At the r²SCAN+SOC level, holes in the valence band of orthorhombic Ba₆Mg₇H₂₆ (Immm) shows a thermoelectric power at room temperature and a carrier density of 1e+18 cm⁻³ of 634 uV/K, a thermoelectric power at room temperature and a carrier density of 1e+19 cm⁻³ of 436 uV/K, a thermoelectric power at room temperature and a carrier density of 1e+20 cm⁻³ of 238 uV/K and a thermoelectric power at room temperature and a carrier density of 1e+21 cm⁻³ of 42 uV/K.

According to r²SCAN+SOC, holes in the valence band of monoclinic CuMgInTe₃ (Cm) (remark: The undoped crystal's own electrons and holes change the coefficient by 10 μV/K or more up to 10¹⁸ per cm³ at 900 K, and the second set's often at heavier doping and lower temperature too. Those values hang on the gap, and on giving electrons and holes the same relaxation time. r2SCAN usually makes a gap too narrow. HSE06 gives these bands a gap of 1.24 eV) has a thermoelectric power at room temperature and a carrier density of 1e+18 cm⁻³ of 440 uV/K, a thermoelectric power at room temperature and a carrier density of 1e+19 cm⁻³ of 254 uV/K, a thermoelectric power at room temperature and a carrier density of 1e+20 cm⁻³ of 124 uV/K and a thermoelectric power at room temperature and a carrier density of 1e+21 cm⁻³ of 35 uV/K.

At the HSE06+SOC level, free carriers (electrons) in monoclinic K₃BP₂ (C2/c) shows a thermoelectric power at room temperature and a carrier density of 1e+18 cm⁻³ of -539 uV/K, a thermoelectric power at room temperature and a carrier density of 1e+19 cm⁻³ of -343 uV/K, a thermoelectric power at room temperature and a carrier density of 1e+20 cm⁻³ of -166 uV/K and a thermoelectric power at room temperature and a carrier density of 1e+21 cm⁻³ of -51 uV/K.

At the r²SCAN+SOC level, holes in the valence band of monoclinic NH₄La(SO₄)₂ (P2₁/m) (remark: The holes are so heavy that they may hop rather than move in bands, which the calculation assumes) shows a thermoelectric power at room temperature and a carrier density of 1e+18 cm⁻³ of 767 uV/K, a thermoelectric power at room temperature and a carrier density of 1e+19 cm⁻³ of 568 uV/K, a thermoelectric power at room temperature and a carrier density of 1e+20 cm⁻³ of 372 uV/K and a thermoelectric power at room temperature and a carrier density of 1e+21 cm⁻³ of 188 uV/K.

At the r²SCAN+SOC level, free carriers (electrons) in orthorhombic Sr₃AlAs₃ (Cmce) shows a thermoelectric power at room temperature and a carrier density of 1e+18 cm⁻³ of -422 uV/K, a thermoelectric power at room temperature and a carrier density of 1e+19 cm⁻³ of -230 uV/K, a thermoelectric power at room temperature and a carrier density of 1e+20 cm⁻³ of -81 uV/K and a thermoelectric power at room temperature and a carrier density of 1e+21 cm⁻³ of -35 uV/K.

According to r²SCAN+SOC, holes in the valence band of spinel ZnIn₂O₄ (Fd3̄m) (remark: The holes are so heavy that they may hop rather than move in bands, which the calculation assumes) has a thermoelectric power at room temperature and a carrier density of 1e+18 cm⁻³ of 863 uV/K, a thermoelectric power at room temperature and a carrier density of 1e+19 cm⁻³ of 664 uV/K, a thermoelectric power at room temperature and a carrier density of 1e+20 cm⁻³ of 466 uV/K and a thermoelectric power at room temperature and a carrier density of 1e+21 cm⁻³ of 265 uV/K.

At the HSE06+SOC level, free carriers (electrons) in cubic ordered In₀.₂₅Al₀.₇₅As (P4̄3m) shows a thermoelectric power at room temperature and a carrier density of 1e+18 cm⁻³ of -478 uV/K, a thermoelectric power at room temperature and a carrier density of 1e+19 cm⁻³ of -284 uV/K, a thermoelectric power at room temperature and a carrier density of 1e+20 cm⁻³ of -119 uV/K and a thermoelectric power at room temperature and a carrier density of 1e+21 cm⁻³ of -39 uV/K.

At the r²SCAN+SOC level, holes in the valence band of monoclinic Sr₂Zn₃(PO₄)₂(TeO₃)₂ (P2₁/c) (remark: The holes are so heavy that they may hop rather than move in bands, which the calculation assumes) shows a thermoelectric power at room temperature and a carrier density of 1e+18 cm⁻³ of 765 uV/K, a thermoelectric power at room temperature and a carrier density of 1e+19 cm⁻³ of 566 uV/K, a thermoelectric power at room temperature and a carrier density of 1e+20 cm⁻³ of 367 uV/K and a thermoelectric power at room temperature and a carrier density of 1e+21 cm⁻³ of 163 uV/K.